Simulation summary

Hf3Si2 [P4/mbm]; optB88-vdW; density of states within about 0.2 eV of the Fermi level 0.717 states/eV per atom
Nb3MoAl2B2 [P3m1]; DFT-r2SCAN; density of states within about 0.2 eV of the Fermi level 0.381 states/eV per atom